* CdBr2, two-dimensional crystal: rev-vdW-DF2 E_f -1.05 eV atom⁻¹
* CdMgZn2Se2S2 in P3m1, 2 + 2 superlattice: GGA-PBEsol density 4.411 g/cm³, average nearest-neighbor distance 2.414 angstrom, lattice parameter a 4.012 angstrom, lattice constant c 13.22 angstrom, S–neighbour distance averaged over the 4 closest atoms 2.437 angstrom, Se–neighbour distance averaged over the 4 closest atoms 2.495 angstrom
* tetragonal ordered Ti3Al0.5In0.5C in No. 123, 1/1 superlattice: GGA-PBEsol volume per atom 14.5 Å3/atom
* GeSe2, two-dimensional crystal, 180°-twisted bilayer with Se directly above non-interfacial Se: r2SCAN+D3(BJ) (remark: doubtful: the gap is so narrow that the bands may be crossed or inverted) calculated minimum vertical band gap 0.595 eV
* trigonal Cs2PtC2 in No. 164: LDA (remark: doubtful: it includes the strain energy of another functional's geometry) E_f -0.03 eV atom⁻¹
* orthorhombic KTlOSe in No. 25: GGA-PBEsol volume per atom 27.0 Å3/atom
* orthorhombic ordered In0.5Al0.5Sb0.25As0.25P0.5 in No. 25, 1/1 superlattice: GGA-PBEsol volume per atom 25.4 Å3/atom
* alpha-ZrSi in Pnma: GGA-PBE (remark: doubtful: the average over energy may be far from the value at the Fermi level itself, and can even change the other way) D(E) averaged from about 0.4 eV below to about 0.4 eV above EF 0.305 states/eV per atom